First-principles data

Task: estimate the LAK ΔSCF on r2SCAN geometries result for a Ga atom (neighbours O at 1.82, 1.87 and 1.91 Å; H at 1.55 Å; nearest metal Ga at 3.12 Å; 1.55 Å from the defect) at an O vacancy holding one H (charge -1; as H on metal; the missing O was bonded to 1 In, 1 Ga and 2 Zn; nearest metals Ga at 1.9 Å, Zn at 2.4 Å, Zn at 2.5 Å, In at 2.9 Å and Ga at 3.4 Å) in a-InGaZnO4 model prepared by cooling at 270 K/ps (remark: not checked against measurements; a learned potential made the glass; it may ionize in a larger cell; metals trap two of the electrons, and in HSE06 such forms are almost never as stable as charge +1; without the cell's charged background, about 0.2 eV higher per unit of positive charge).
Answer: Ga 2p core-level binding energy shift relative to the Ga average in the defect-free film -0.01 eV